r²SCAN+rVV10 gives trigonal BaSr2Fe3O9 in P-3m1, trigonal (remark: doubtful: it includes the strain energy of another functional's geometry) a BaFeO3–SrFeO3 mixing energy (Pm-3m endmembers as reference) of 6.758 meV per atom.
r²SCAN+rVV10 gives trigonal Ba2SrFe3O9 in P-3m1, trigonal (remark: doubtful: it includes the strain energy of another functional's geometry) a BaFeO3–SrFeO3 mixing energy (Pm-3m endmembers as reference) of 6.248 meV per atom.